adsorbed SiH2N(CH3)2 splitting into adsorbed N(CH3)2 and SiH2 on tetragonal MoSi2(110) with Mo/Si termination by rev-vdW-DF2 => N–Si distance in the transition state, breaking bond 2.63 Å, imaginary frequency of the transition state (magnitude, rigid slab) 94 1/cm, net Bader charge of the adsorbate at the transition state -0.85 e, E_ZPE(TS) − E_ZPE(IS) -0.08 eV
SiI2N(CH3)2* dissociation into N(CH3)2* and SiI2* on the Si/Ti-terminated Ti5Si3(0001) surface by rev-vdW-DF2 (remark: the program warned about an electronic state) => N–Si distance in the transition state, breaking bond 3.05 Å, imaginary frequency of the transition state (magnitude, rigid slab) 103 1/cm, net Bader charge of the adsorbate at the transition state -1.22 e, E_ZPE(TS) − E_ZPE(IS) -0.07 eV